Simulation summary

compound & space group & system & functional & result \\
\hline
trigonal RbPtIrO$_{6}$ & P312, trigonal & - & r2SCAN & distance to the next valence band 0.19 eV \\
SmVO4 & I41/amd & - & r2SCAN & mean Bader basin volume (Sm) 14.8 Å³; mean Bader basin volume (V) 7.5 Å³; mean Bader basin volume (O) 15.5 Å³ \\
WRuRhIr & Pmmm & - & r2SCAN & nearest neighbours (Rh–Ir) 2.70 Å; nearest neighbours (W–Ru) 2.70 Å \\
In2ThBr6 & C2/c & - & r2SCAN+rVV10 & field gradient Vzz (In) -3.00 ×10²¹ V/m²; field gradient's asymmetry (In) 0.41; quadrupole coupling size (In) 56.1 MHz; highest NQR line (In) 9.21 MHz; field gradient Vzz (Th) -19.3 ×10²¹ V/m²; field gradient's asymmetry (Th) 0.79 \\
tetragonal Ca$_{2}$Au$_{4}$ZnSn$_{3}$ & P-4m2, tetragonal & - & r2SCAN & calculated band gap with spin-orbit coupling 0.00 eV \\
rhombohedral TeSe$_{2}$O$_{6}$ & R3, rhombohedral & - & GW (G0W0 from r2SCAN) & calculated least direct gap 2.73 eV; quasiparticle weight at valence top 0.76; quasiparticle weight at conduction bottom 0.79; calculated band gap with spin-orbit coupling 2.43 eV; calculated least direct gap with spin-orbit coupling 2.45 eV \\
monoclinic Cs$_{2}$Mo$_{7}$O$_{22}$ & C2/c, monoclinic & - & r2SCAN & electrons per atom (filled shells, Cs 5p) 6.0; band centre from the valence band top (filled shells, Cs 5p) -5.70 eV; electrons per atom (filled shells, Mo 4d) 3.4; band centre from the valence band top (filled shells, Mo 4d) -3.90 eV; electrons per atom (filled shells, O 2p) 4.7; band centre from the valence band top (filled shells, O 2p) -2.30 eV \\
InSbTe2 & P21/m & - & r2SCAN+rVV10 & colour CIELAB (L*) 85; colour CIELAB (a*) 2; colour CIELAB (b*) 1; colour CIELAB (C*) 2 \\
orthorhombic Ca$_{4}$Pd$_{3}$Ge & Pmm2, orthorhombic & - & r2SCAN & wavelength (dip in reflectance) 600 nm; reflectance (dip in reflectance) 47 % \\
tetragonal Ti$_{4}$CuZn & P4/mmm, tetragonal & - & r2SCAN & states at the Fermi level per eV per atom of its element (Ti 3d) 0.82; states at the Fermi level per eV per atom of its element (Cu 3d) 0.10; states at the Fermi level per eV per atom of its element (Zn 3d) 0.016 \\
orthorhombic TiNb$_{2}$Ge & Cmcm, orthorhombic & - & r2SCAN & field gradient Vzz (Ti) -4.15 ×10²¹ V/m²; field gradient's asymmetry (Ti) 0.35; quadrupole coupling size (Ti) 24.8 MHz; highest NQR line (Ti) 5.25 MHz; field gradient Vzz (Ge) -4.91 ×10²¹ V/m²; field gradient's asymmetry (Ge) 0.84 \\
monoclinic PdV$_{2}$S$_{6}$ & C2/m, monoclinic & - & r2SCAN+rVV10 & elastic constant (C46) -2.5 GPa \\
monoclinic Rb$_{7}$Mn$_{12}$Sb$_{12}$ & C2/m, monoclinic & - & r2SCAN+rVV10 & mean Bader charge (Rb) 0.75 e; mean Bader charge (Mn) 0.67 e; mean Bader charge (Sb) -1.11 e \\
Zr6PtZn & I4/mmm & - & r2SCAN & formation energy -0.3 eV per atom \\
Ra2MgSb2 & Ibam & 121Sb Mössbauer spectrum & r2SCAN+rVV10 & isomer shift against InSb (Sb) 1.22 mm/s; quadrupole coupling (Sb) 2.01 mm/s; field gradient Vzz (Sb) -4.58 ×10²¹ V/m²; field gradient's asymmetry (Sb) 0.81 \\
rhombohedral Sc$_{2}$GeSe & R-3m, rhombohedral & - & r2SCAN & resistivity times mean free path along worst axis 54.5 ×10⁻¹⁶ Ω m² \\
orthorhombic Mo$_{2}$RhB$_{2}$ & Immm, orthorhombic & - & r2SCAN & field gradient Vzz (B) -0.39 ×10²¹ V/m²; field gradient's asymmetry (B) 0.26; quadrupole coupling size (B) 0.381 MHz; highest NQR line (B) 0.193 MHz \\
orthorhombic SrLaSi$_{2}$ & Cmcm, orthorhombic & - & r2SCAN & shear modulus 38.5 GPa; Young's modulus 91.3 GPa; Poisson ratio 0.19; density 4.29 g/cm³; hydrostatic bulk modulus 45.6 GPa; universal anisotropy index 0.72 \\
orthorhombic CaZnSb$_{2}$ & Pnma, orthorhombic & - & r2SCAN+rVV10 & volume 25 Å³ per atom \\
triclinic Li$_{3}$Mn$_{2}$(HP$_{2}$O$_{7}$)(P$_{2}$O$_{7}$) & P1, triclinic & - & r2SCAN+U & magnetic moment 0.0 μB per atom \\
tetragonal ScPt$_{7}$Ge$_{2}$ & I4/mmm, tetragonal & - & r2SCAN & reflectance (450 nm) 60 %; reflectance (550 nm) 58 %; reflectance (633 nm) 57 %; reflectance (650 nm) 57 % \\
tetragonal Sr$_{5}$Zn$_{4}$Ga & P4/mmm, tetragonal & - & r2SCAN & interband ε2 (3 eV) 4.0; interband ε2 (5 eV) 4.8 \\
hexagonal Y$_{2}$AgGa$_{3}$ & P6$_{3}$/mmc, hexagonal & - & r2SCAN & electrons per atom (filled shells, Ga 4p) 2.3; band centre from the Fermi level (filled shells, Ga 4p) -2.76 eV \\
C6H7BrN2O3Pb & P21/c & - & r2SCAN+rVV10 & electrons per atom (filled shells, Pb 6s) 2.0; band centre from the valence band top (filled shells, Pb 6s) -5.67 eV; electrons per atom (filled shells, Pb 6p) 1.0; band centre from the valence band top (filled shells, Pb 6p) -3.11 eV; electrons per atom (filled shells, C 2p) 2.4; band centre from the valence band top (filled shells, C 2p) -5.64 eV \\
Ba2La2NiTe2O12 & R-3 & - & r2SCAN+U & energy above hull 0.0 meV/atom; density 6.76 g/cm³; formation energy with spin-orbit coupling -2.504 eV/atom \\
orthorhombic Ba$_{3}$ZnAl$_{4}$ & Pmmn, orthorhombic & - & r2SCAN & permittivity at 633 nm (ε1) 2.5; permittivity at 633 nm (ε2) 19 \\
tetragonal CsRb$_{2}$I$_{2}$Br & I4/mmm, tetragonal & - & r2SCAN+rVV10 & hole mass (in the ab plane) 2.1 m_e; hole mass (along c) 5.4 m_e \\
cubic Cu$_{2}$ZnGa & Fm-3m, cubic & - & r2SCAN & interband ε2 (3 eV) 15; interband ε2 (5 eV) 6.5 \\
monoclinic CrTi$_{4}$Te$_{8}$ & C2/m, monoclinic & - & r2SCAN+rVV10 & resistivity times mean free path along worst axis 136 ×10⁻¹⁶ Ω m²; spin polarisation of current 78 % \\
monoclinic ScP$_{2}$O$_{7}$ & P2$_{1}$, monoclinic & - & r2SCAN & distance to the next valence band of its spin 0.00 eV; distance to the valence top of the other spin 0.44 eV \\
orthorhombic BaPt$_{2}$In$_{5}$ & Immm, orthorhombic & - & r2SCAN & reflectance (450 nm) 57 %; reflectance (550 nm) 63 %; reflectance (633 nm) 66 %; reflectance (650 nm) 67 % \\
Pd6AgZn & P4/mmm & - & r2SCAN & resistivity times mean free path along worst axis 7.53 ×10⁻¹⁶ Ω m² \\